Computed values

At the GGA-PBEsol level, ScCa2AsO6 (space group I4/m, no. 87) shows a ρ_calc of 4.379 g cm⁻³, an average nearest-neighbor distance of 1.979 Å, an a-axis length of 5.376 Å, a unit-cell edge length c of 7.768 Å and a mean distance between the arsenic site and the 6 closest atoms of 1.840 Å.
At the GGA-PBE level, TiFe2LaO6 (space group P3m1, no. 156) shows a ρ_calc of 5.611 g cm⁻³, an average nearest-neighbor distance of 2.099 Å, an a-axis length of 3.616 Å, a unit-cell edge length c of 10.31 Å and an avg. 1NN shell distance (Fe site) of 2.173 Å.
At the GGA-PBEsol level, PdIr3 (space group Pm-3m, no. 221) shows a ρ_calc of 20.03 g cm⁻³, an average nearest-neighbor distance of 2.715 Å, an a-axis length of 3.840 Å and a mean distance between the iridium site and the 12 closest atoms of 2.715 Å.
According to GGA-PBE, InSc3Al2N6 (space group P3m1) has a ρ_calc of 3.980 g cm⁻³, an average nearest-neighbor distance of 2.008 Å, an a-axis length of 3.427 Å, a unit-cell edge length c of 15.90 Å and a mean distance between the scandium site and the 4 closest atoms of 2.085 Å.
At the GGA-PBEsol level, Ti3TaSi4 (space group Pm, no. 6) shows a ρ_calc of 6.212 g cm⁻³, an average nearest-neighbor distance of 2.471 Å, an a-axis length of 4.977 Å, a b lattice parameter of 3.644 Å, a unit-cell edge length c of 6.439 Å and a ∠(a, c) of the conventional cell of 90.05 degrees.
At the GGA-PBEsol level, CdMg4SSe4 (space group Imm2) shows a ρ_calc of 3.588 g cm⁻³, an average nearest-neighbor distance of 2.543 Å, an a-axis length of 4.185 Å, a b lattice parameter of 4.188 Å, a unit-cell edge length c of 29.44 Å and a mean distance between the magnesium site and the 4 closest atoms of 2.555 Å.
At the GGA-PBE level, TiSiC2 (space group P63mc, no. 186) shows a ρ_calc of 3.506 g cm⁻³, an average nearest-neighbor distance of 1.940 Å, an a-axis length of 3.193 Å, a unit-cell edge length c of 10.72 Å and a mean distance between the titanium site and the 4 closest atoms of 2.026 Å.
At the GGA-PBEsol level, Mg5Se4Te (space group I-4m2) shows a ρ_calc of 3.414 g cm⁻³, an average nearest-neighbor distance of 2.598 Å, an a-axis length of 4.280 Å, a unit-cell edge length c of 30.01 Å and a mean distance between the magnesium site and the 4 closest atoms of 2.615 Å.
At the GGA-PBE level, Ga2Li (space group Fm-3m, no. 225) shows a ρ_calc of 4.515 g cm⁻³, an average nearest-neighbor distance of 2.595 Å, an a-axis length of 5.994 Å and a mean distance between the lithium site and the 8 closest atoms of 2.595 Å.
Experiment gives NiAl (Pm-3m) a density of 5.86 g/cm³. At the GGA-PBE level, NiAl (space group R-3m) shows a ρ_calc of 5.643 g cm⁻³, an average nearest-neighbor distance of 2.508 Å, an a-axis length of 2.732 Å, a unit-cell edge length c of 11.70 Å and a minimum Ni–neighbor distance d_min of 2.508 Å.
According to GGA-PBE, Al2Ga2Sb3As (space group Cm, no. 8) has a ρ_calc of 4.635 g cm⁻³, an average nearest-neighbor distance of 2.593 Å, an a-axis length of 16.01 Å, a b lattice parameter of 4.302 Å, a unit-cell edge length c of 7.446 Å and a ∠(a, c) of the conventional cell of 117.7 degrees.
According to GGA-PBEsol, SnNi2Mo (space group Fm-3m, no. 225) (+1% biaxial strain in the (001) plane) has a ρ_calc of 9.962 g cm⁻³, an average nearest-neighbor distance of 2.620 Å, a minimum first-shell coordination distance d_min of Ni of 2.620 Å, a maximum distance from Ni to its first-shell neighbors of 2.620 Å and an out-of-plane strain ε⊥ for the (001) orientation of -2.110 %.
At the GGA-PBE level, TaHf (space group I41/amd, no. 141) shows a ρ_calc of 14.95 g cm⁻³, an average nearest-neighbor distance of 2.960 Å, an a-axis length of 6.838 Å and a unit-cell edge length c of 6.829 Å.
As measured, Mg3Au (P63/mmc) has a = 4.63, c = 8.44 Å (DO_18). At the PBE+D3(BJ) level, Mg3Au (space group P63/mmc, no. 194) shows a ρ_calc of 6.111 g cm⁻³, an average nearest-neighbor distance of 2.901 Å, an a-axis length of 5.979 Å, a unit-cell edge length c of 4.738 Å and a mean distance between the magnesium site and the 12 closest atoms of 2.965 Å.
At the GGA-PBEsol level, CSi3 (space group P-4m2, no. 115) shows a ρ_calc of 2.748 g cm⁻³, an average nearest-neighbor distance of 2.050 Å, an a-axis length of 3.408 Å, a unit-cell edge length c of 5.007 Å and a mean distance between the carbon site and the 4 closest atoms of 1.976 Å.
At the GGA-PBE level, ordered Hf0.5Zr0.5Se2 (space group I41/a, no. 88) shows a ρ_calc of 6.646 g cm⁻³, an average nearest-neighbor distance of 2.624 Å, an a-axis length of 6.561 Å, a unit-cell edge length c of 13.59 Å and a mean distance between the selenium site and the 2 closest atoms of 2.683 Å.